DFT results

Ca on Hf's site next to F on O's site in monoclinic HfO2 (P21/c) (charge -1, on the O site with 3 Hf at 2.04 to 2.14 Å, atom: F with 2 Hf at 2.09 to 2.21 Å, 1 Ca at 2.24 Å and 2 O at 2.47 to 2.62 Å, part of the defect) was studied in HSE06 ΔSCF on r2SCAN geometries (remark: such values missed their lab check, which had only other elements), where its core-level F 1s binding-energy shift (relative to F on O's site at charge +1) equals -0.82 eV.